amorphous InGaZnO4 generated with a cooling rate of 270 K/ps, 96 O atoms, quenched, defect-free, sample ID 6
functional: r²SCAN
remark: such values missed their lab check; a learned potential made the glass
all-site mean magnitude of C_Q (e²qQ/h) for ¹⁷O: 3.80 MHz
average absolute nuclear quadrupole coupling constant (C_Q) of ¹⁷O for the 48 sites with 3-fold metal coordination: 4.77 MHz
average absolute nuclear quadrupole coupling constant (C_Q) of ¹⁷O for the 47 sites with 4-fold metal coordination: 2.79 MHz

α-quartz SiO2(0001) with 9.7 geminal OH groups per nm², etch step (*O)SiF3 + HF(g) → *OH + SiF4(g) (HF breaking the last Si-O back bond, with a neighbouring group of the surface as the proton's relay; once the site has reacted with 1 HF), surface area of 1.44 nm² per cell
functional: transition-state theory on ωB97M-V//r2SCAN+rVV10 with a CCSD(T) cluster correction
remark: r2SCAN+rVV10 missed its lab check on barriers; a higher saddle may lie on the way
log10 of the rate per empty site in s⁻¹ for gas-phase reactant at 1 Torr crossing the barrier at 25 °C: -10.3
log10 of the rate per empty site in s⁻¹ for gas-phase reactant at 1 Torr crossing the barrier at 250 °C: -5.4
log10 of the rate per empty site in s⁻¹ for gas-phase reactant at 1 Torr crossing the barrier at 600 °C: -2.7
lg(k/s⁻¹) at 25 °C, reactant already adsorbed: -7.5
lg(k/s⁻¹) at 250 °C, reactant already adsorbed: 0.6
lg(k/s⁻¹) at 600 °C, reactant already adsorbed: 4.9